| Compound | Case | Method | Remark | ⁷¹Ga NMR quadrupolar coupling parameter C_Q [MHz] |
|---|---|---|---|---|
| amorphous InGaZnO4 of low density (4.75 g/cm³) | Ga atom (bonded to 4 O at 1.82 to 1.88 Å) (the higher in coupling of 2 such), defect-free, quenched sample 7 | HSE06 on r2SCAN geometries | such values missed their lab check; a learned potential made the glass | 14.3 |